Calculated properties

rev-vdW-DF2 run on Zr₃PtS₂Se₆ (P2/m) finished: ΔE_f = -1.1 eV atom⁻¹
DFT-HSE06 run on SnSe3 (P4/nmm) finished: cell volume per atom = 26 Å^3/atom
TPSS run on SrCaNb₂O₆ (P4/mmm) finished: calculated bandgap energy = 0.0 eV
r²SCAN+rVV10 run on TaPbC₂ (P3m1) finished: cell volume per atom = 17 Å^3/atom
DFT-r2SCAN run on Mo₂RhNi (Pmmn), +2.25% biaxial (001) strain at constant perpendicular cell length finished: electronic DOS in a window of about ±0.2 eV centered on the Fermi energy = 0.667 states/eV per atom, energy relative to the unstrained structure = 24.49 meV per atom, average in-plane stress (tensile positive) = 12.37 GPa
DFT-r2SCAN run on CdHg₄Se₂Te₃ (C2/m), under 6 GPa pressure finished: electronic DOS in a window of about ±0.2 eV centered on the Fermi energy = 0.435 states/eV per atom
DFT-r2SCAN run on Fe₄Ir (I4/m), -2.4% equibiaxial strain in (100) finished: magnetic moment per atom = 2.3 μB/atom
SOGGA run on CaAg₆Ge₂ (P4/mmm) finished: electronic DOS in a window of about ±0.2 eV centered on the Fermi energy = 0.273 states/eV per atom
DFT-PBEsol run on MnPd₃Zn₄ (P4/mmm) finished: ΔE_f = -0.4 eV atom⁻¹
DFT-r2SCAN run on CaSi2O5 (Cmcm) finished: calculated minimum direct band gap = 5.143 eV
DFT-PBEsol run on Bi₂YS₄Cl (C2/m), under 1.5 GPa pressure finished: cell volume per atom = 23 Å^3/atom
DFT-PBEsol run on In₅Ga₂SbN₈ (P3m1) finished: cell volume per atom = 15 Å^3/atom
rVV10 run on C₂H₄O₂SSe (Pc), -2% axial strain in the [010] direction finished: hole eff. mass (directional harmonic avg.) = 1.550 m_0, energy relative to the unstrained structure = 0.328 meV per atom, longitudinal stress in uniaxial tension (+) or compression (−) = -0.459 GPa
DFT (LDA) run on VAu2 (Cmcm), -4.5% uniaxial strain along [100] finished: electronic DOS in a window of about ±0.4 eV centered on the Fermi energy = 0.936 states/eV per atom, maximum atom-resolved spin moment = 1.829 Bohr magnetons
HISS run on BaCd2 (Imma) finished: cell volume per atom = 33 Å^3/atom
DFT (LDA) run on AuTl (Pnma) finished: electronic DOS in a window of about ±0.2 eV centered on the Fermi energy = 0.326 states/eV per atom
PBEsol+DMFT run on W₂Ir₃Ni₃ (P-6m2) finished: largest paramagnetic-state d-shell local moment at long times = 0.101 Bohr magnetons, largest instantaneous d-shell moment m_inst = 1.044 Bohr magnetons, quasiparticle mass renormalization = 1.219
DFT-r2SCAN run on NiCr₂SnO₆ (R3), -1.5% equibiaxial strain in (11-20) finished: cell volume per atom = 10 Å^3/atom
optB88-vdW run on W₂NbAl₅ (I4/mmm), constrained to the Ti₂NbAl₅ lattice finished: electronic DOS in a window of about ±0.2 eV centered on the Fermi energy = 0.642 states/eV per atom
HISS run on MgTiBr₆ (R-3) finished: calculated bandgap energy = 2.7 eV
DFT-PBEsol run on Al₅As₄P (I-4) finished: transverse elastic wave velocity in the polycrystal = 3.427 km s⁻¹, Debye temperature Θ_D from the average sound velocity = 402.6 K
optB86b-vdW run on RhCu2Al4 (Cmmm), -2% biaxial strain in the (001) plane finished: electronic DOS in a window of about ±0.2 eV centered on the Fermi energy = 0.249 states/eV per atom
DFT-PBEsol run on CrRh₂Pb (I4/mmm), +1% equibiaxial strain in (001) finished: cell volume per atom = 16 Å^3/atom
r²SCAN+D3(BJ) run on BaSrNH (P63mc) finished: calculated minimum direct band gap = 2.015 eV